At the ωB97X-D3(BJ) level, the gas-phase protolysis Ir(MeCp)(chd) + HCOOH → Ir(HCOO)(chd) + MeCpH (MeCpH: 1-methylcyclopentadiene, chd: 1,3-cyclohexadiene) shows a d(Ir-C) for the reacting bond of reactant 1 of 2.18 Å, a MBO(Ir–C) for the reacting bond in the first reactant of 2.12, an atomic charge of Ir in the first reactant from Hirshfeld population analysis of 0.15 e, a length of the hydrogen–oxygen bond that reacts in the second reactant of 0.97 Å and a BO_Mayer(H–O) of the reacting bond in reactant 2 of 0.95. At the ωB97X-D3(BJ) level, the reactant complex of the gas-phase protolysis Ir(EtCp)(chd) + HCl → Ir(chd)Cl + EtCpH (singlet; EtCpH: 1-ethylcyclopentadiene, chd: 1,3-cyclohexadiene) shows an Ir-C internuclear distance for the bond broken in going from reactants to products of 2.19 Å, an iridium-carbon bond order from Mayer analysis for the bond that the reaction breaks of 2.10, a H-Cl internuclear distance for the bond broken in going from reactants to products of 1.30 Å, a hydrogen-chlorine bond order from Mayer analysis for the bond that the reaction breaks of 0.90, a d(Ir–Cl) for the bond formed by the reaction of 3.84 Å and an Ir-Cl MBO (bond formed on reaction) of 0.03. According to ωB97X-D3(BJ), gaseous Ir(CO) (name: carbonyliridium) has an interatomic distance d(Ir-C) of 1.776 Å. According to ωB97X-D3(BJ), the product complex of the gas-phase protolysis Ir(MeCp)(chd) + HI → Ir(chd)I + MeCpH (singlet; MeCpH: 1-methylcyclopentadiene, chd: 1,3-cyclohexadiene) has an Ir-C internuclear distance for the bond broken in going from reactants to products of 2.14 Å, an iridium-carbon bond order from Mayer analysis for the bond that the reaction breaks of 2.16, a H-I internuclear distance for the bond broken in going from reactants to products of 2.76 Å, a hydrogen-iodine bond order from Mayer analysis for the bond that the reaction breaks of 0.00, a d(Ir–I) for the bond formed by the reaction of 2.66 Å and an Ir-I MBO (bond formed on reaction) of 0.77.